Task: estimate the PBEsol result for a Co-on-Ni substitution in Ga2NiRh4Mn [P4/mmm, tetragonal] (1/4 substitution).
Answer: substitutional energy 0.2 eV

Q: What does r2SCAN give for Se substituting for Br in a sheet of CaOBr (1 in 8)?
A: The substitutional energy is 2.8 eV.

Q: What does r2SCAN+SOC give for a Rh-on-Ag substitution in AgTi2 [I4/mmm, tetragonal] (1/9 substitution)?
A: The substitutional energy is -1.3 eV.

Q: What does SevenNet-l3i5 (machine-learned potential) give for a Sn-on-Ga substitution (next to 1 P and 3 Sb) in Ga8P3As2Sb3 [P3m1, trigonal] (1/24 substitution)?
A: The substitutional energy is 0.7 eV.

Task: estimate the HSE06 result for a Ru-on-Ir substitution in In7Ir3 [Im-3m, cubic] (1/12 substitution) (remark: doubtful: it includes the strain energy of another functional's geometry).
Answer: substitutional energy 1.2 eV

Task: estimate the r2SCAN result for Na substituting for Ca (site 2 of 2) in Ca2ScAgTe4 [P2/m] (1 in 8).
Answer: substitutional energy 2.1 eV

Q: What does PBEsol give for a Ni-on-Mo substitution in beta-molybdenum diboride [R-3m, rhombohedral] (1/8 substitution)?
A: The substitutional energy is 2.2 eV.

Task: estimate the HSE06 result for a vanadium-on-Si substitution in Hf5Si3 [P63/mcm, hexagonal] (1/12 substitution).
Answer: substitutional energy 3.0 eV

Q: What does r2SCAN give for a Cd-on-Zn substitution in InZnRbAs2 [C2/m, monoclinic] (1/6 substitution)?
A: The substitutional energy is 0.2 eV.

Task: estimate the TM result for a P-on-S substitution in ZrS (zirconium monosulfide) [P4/nmm, tetragonal] (1/16 substitution) (remark: doubtful: it includes the strain energy of another functional's geometry).
Answer: substitutional energy 0.5 eV

Task: estimate the r2SCAN+D3(BJ)-ATM result for Cl substituting for S (next to 3 Cu and 1 Ge) in Cu2GeS3 [Imm2] (1 in 15) (remark: doubtful: it includes the strain energy of another functional's geometry).
Answer: substitutional energy 0.5 eV

Q: What does HSE06 give for Ga substituting for Pt in Pt2Cu3 [P42/m] (1 in 12)?
A: The substitutional energy is -1.1 eV.

Task: estimate the PET-OMat-S (machine-learned potential) result for a vanadium-on-Ti substitution in AlZn2Rh4Ti [P4/mmm, tetragonal] (1/4 substitution).
Answer: substitutional energy 1.3 eV

Q: What does r2SCAN+SOC give for a Sn-on-Sb substitution in Ga5PAs3Sb [Cm, monoclinic] (1/5 substitution) (remark: doubtful: it includes the strain energy of another functional's geometry)?
A: The substitutional energy is 0.9 eV.

Task: estimate the HSE06 result for a Ba-on-Rb substitution in Sn2Hg2RbCs3 [Pm, monoclinic] (1/4 substitution) (remark: doubtful).
Answer: substitutional energy -0.2 eV

Task: estimate the r2SCAN result for a Ge-on-As substitution in BiTl2AsTe4 [P2/m, monoclinic] (1/4 substitution).
Answer: substitutional energy 0.0 eV

Task: estimate the BLYP result for a Cu-on-Au substitution in AuPdO2 [P63/mmc, hexagonal] (1/8 substitution) (remark: doubtful: it includes the strain energy of another functional's geometry).
Answer: substitutional energy -0.5 eV

Q: What does PBEsol give for Ti substituting for Zr (site 1 of 2) in Zr2InAl [I-4m2] (1 in 18)?
A: The substitutional energy is 0.3 eV.

Task: estimate the HSE06 result for Hf substituting for Ti in Pb2TiNbO6 [P4/mmm] (1 in 4).
Answer: substitutional energy -0.6 eV

Task: estimate the r2SCAN+rVV10 result for In substituting for Zn in NiZnAs [F-43m] (1 in 8).
Answer: substitutional energy 0.3 eV

Q: What does LDA give for a Mg-on-Ge substitution in α-germanium monotelluride [R3m, rhombohedral] (1/16 substitution)?
A: The substitutional energy is -1.3 eV.

Q: What does PBEsol give for a W-on-Bi substitution in Bi2BaO6 [Fddd, orthorhombic] (1/8 substitution)?
A: The substitutional energy is -5.3 eV.

Q: What does SCAN+rVV10 give for Cl substituting for Se (3-fold site) in laitakarite (Bi4Se3) [R-3m] (1 in 12)?
A: The substitutional energy is -0.2 eV.

Task: estimate the rev-vdW-DF2 result for a Ta-on-Hf substitution in Hf3Si [Pm-3n, cubic] (1/24 substitution) (remark: doubtful: it includes the strain energy of another functional's geometry).
Answer: substitutional energy 0.1 eV